Calculated properties

Crystal, Case, Theory, Remark, "Common logarithm of the forward reaction rate coefficient (per second, from the adsorbed state) at 250 °C"
pristine TiN(100), "reaction Ru(cymene)(chd) → Ru(chd)* + cymene* (Ru(cymene)(chd) = (1,3-cyclohexadiene)(p-cymene)ruthenium) at a full inhibitor layer of aniline (bound by aniline → C6H6N* + ½ H2; 4.5 per nm²), less one molecule per cell,, 10 Pa gas pressure, 1.78 nm² cell", transition-state theory on rev-vdW-DF2//r2SCAN+rVV10, "not checked against measurements; from a constrained structure, not a true saddle; its electronic state is in doubt; the inhibitors move aside, over an unknown barrier; with estimated vibrations", -40.8